{"formula": "Y2SiP", "sg": "Cmcm", "xc": "r²SCAN", "unscreened Drude plasma frequency ħω_p [eV]": 2.76, "minimum unscreened plasma energy over polarizations [eV]": 2.17, "position of the lowest plasmon resonance [eV]": 16.11, "solar absorptance of an opaque sample [%]": 59, "daylight transmission at 10 nm thickness [%]": 40, "energy width ΔE of the hyperbolic window [eV]": 0.00}
{"formula": "SrAuSi2", "sg": "P21/m", "xc": "r²SCAN", "unscreened Drude plasma frequency ħω_p [eV]": 3.52, "minimum unscreened plasma energy over polarizations [eV]": 1.60, "position of the lowest plasmon resonance [eV]": 13.63, "solar absorptance of an opaque sample [%]": 49, "daylight transmission at 10 nm thickness [%]": 27, "energy width ΔE of the hyperbolic window [eV]": 0.36}
{"formula": "CaNi4Ga8", "sg": "I4/mmm", "xc": "r²SCAN", "unscreened Drude plasma frequency ħω_p [eV]": 4.40, "minimum unscreened plasma energy over polarizations [eV]": 3.76, "position of the lowest plasmon resonance [eV]": 15.05, "plasmonic FOM (−Re ε/Im ε) at 633 nm": 0.08, "solar absorptance of an opaque sample [%]": 40, "daylight transmission at 10 nm thickness [%]": 25}
{"formula": "Y6SnTe2Se3", "sg": "C2/m, #12", "xc": "r2SCAN+rVV10", "unscreened Drude plasma frequency ħω_p [eV]": 3.66, "minimum unscreened plasma energy over polarizations [eV]": 3.23, "position of the lowest plasmon resonance [eV]": 15.70, "solar absorptance of an opaque sample [%]": 54, "daylight transmission at 10 nm thickness [%]": 50, "energy width ΔE of the hyperbolic window [eV]": 0.00}
{"formula": "Ag5As", "sg": "Amm2, #38", "xc": "r²SCAN", "unscreened Drude plasma frequency ħω_p [eV]": 5.76, "minimum unscreened plasma energy over polarizations [eV]": 5.25, "plasmonic FOM (−Re ε/Im ε) at 633 nm": 0.82, "solar absorptance of an opaque sample [%]": 29, "daylight transmission at 10 nm thickness [%]": 26, "energy width ΔE of the hyperbolic window [eV]": 0.00}
{"formula": "CaPt2In2", "sg": "P2_1/m, #11", "xc": "r²SCAN", "unscreened Drude plasma frequency ħω_p [eV]": 4.57, "minimum unscreened plasma energy over polarizations [eV]": 3.01, "position of the lowest plasmon resonance [eV]": 11.03, "plasmonic FOM (−Re ε/Im ε) at 633 nm": 0.49, "solar absorptance of an opaque sample [%]": 36, "daylight transmission at 10 nm thickness [%]": 30}
{"formula": "Gd2InGe2", "sg": "P4/mbm", "xc": "r²SCAN", "unscreened Drude plasma frequency ħω_p [eV]": 3.02, "position of the lowest plasmon resonance [eV]": 14.24, "solar absorptance of an opaque sample [%]": 46, "daylight transmission at 10 nm thickness [%]": 21, "energy width ΔE of the hyperbolic window [eV]": 0.00, "mean imaginary part of the interband dielectric function from 800 to 2500 nm": 29}
{"formula": "Ba2ScInO6", "sg": "Fm-3m, #225", "xc": "r²SCAN", "unscreened Drude plasma frequency ħω_p [eV]": 2.50, "position of the lowest plasmon resonance [eV]": 2.05, "transparency bandwidth above the plasmon resonance [eV]": 4.14, "plasmonic FOM (−Re ε/Im ε) at 633 nm": 0.84, "solar absorptance of an opaque sample [%]": 56, "daylight transmission at 10 nm thickness [%]": 98}
{"formula": "Sc4P2SeS", "sg": "I-4m2", "xc": "r²SCAN", "unscreened Drude plasma frequency ħω_p [eV]": 4.48, "minimum unscreened plasma energy over polarizations [eV]": 3.53, "position of the lowest plasmon resonance [eV]": 1.53, "transparency bandwidth above the plasmon resonance [eV]": 0.00, "solar absorptance of an opaque sample [%]": 55, "daylight transmission at 10 nm thickness [%]": 58}
{"formula": "Sr3Ga2", "sg": "C2/c, #15", "xc": "r²SCAN", "unscreened Drude plasma frequency ħω_p [eV]": 2.18, "minimum unscreened plasma energy over polarizations [eV]": 2.06, "position of the lowest plasmon resonance [eV]": 10.57, "plasmonic FOM (−Re ε/Im ε) at 633 nm": 0.47, "solar absorptance of an opaque sample [%]": 46, "daylight transmission at 10 nm thickness [%]": 41}
{"formula": "BaCu2Au9", "sg": "I4_1/amd, #141", "xc": "r²SCAN", "unscreened Drude plasma frequency ħω_p [eV]": 4.39, "minimum unscreened plasma energy over polarizations [eV]": 4.13, "plasmonic FOM (−Re ε/Im ε) at 633 nm": 1.2, "solar absorptance of an opaque sample [%]": 29, "daylight transmission at 10 nm thickness [%]": 42, "energy width ΔE of the hyperbolic window [eV]": 0.00}
{"formula": "Pd3Sb2S2", "sg": "I2_13, #199", "xc": "r²SCAN", "unscreened Drude plasma frequency ħω_p [eV]": 3.28, "position of the lowest plasmon resonance [eV]": 18.94, "plasmonic FOM (−Re ε/Im ε) at 633 nm": 0.14, "solar absorptance of an opaque sample [%]": 41, "daylight transmission at 10 nm thickness [%]": 28, "mean imaginary part of the interband dielectric function from 800 to 2500 nm": 44}
{"formula": "ZrRhAu2", "sg": "I4/mmm", "xc": "r²SCAN", "unscreened Drude plasma frequency ħω_p [eV]": 4.30, "minimum unscreened plasma energy over polarizations [eV]": 3.58, "position of the lowest plasmon resonance [eV]": 11.05, "solar absorptance of an opaque sample [%]": 49, "daylight transmission at 10 nm thickness [%]": 14, "energy width ΔE of the hyperbolic window [eV]": 0.00}
{"formula": "ScRh2B2", "sg": "I4/mmm, #139", "xc": "r²SCAN", "unscreened Drude plasma frequency ħω_p [eV]": 5.46, "minimum unscreened plasma energy over polarizations [eV]": 4.76, "position of the lowest plasmon resonance [eV]": 8.90, "solar absorptance of an opaque sample [%]": 41, "daylight transmission at 10 nm thickness [%]": 22, "energy width ΔE of the hyperbolic window [eV]": 0.00}
{"formula": "TbRu2Si2", "sg": "I4/mmm, #139", "xc": "r²SCAN", "unscreened Drude plasma frequency ħω_p [eV]": 4.76, "minimum unscreened plasma energy over polarizations [eV]": 4.23, "position of the lowest plasmon resonance [eV]": 18.28, "solar absorptance of an opaque sample [%]": 48, "daylight transmission at 10 nm thickness [%]": 30, "energy width ΔE of the hyperbolic window [eV]": 0.00}
{"formula": "MoPd4Cu", "sg": "Pmmm, #47", "xc": "r²SCAN", "unscreened Drude plasma frequency ħω_p [eV]": 5.13, "minimum unscreened plasma energy over polarizations [eV]": 4.23, "position of the lowest plasmon resonance [eV]": 9.18, "plasmonic FOM (−Re ε/Im ε) at 633 nm": 0.21, "solar absorptance of an opaque sample [%]": 31, "daylight transmission at 10 nm thickness [%]": 11}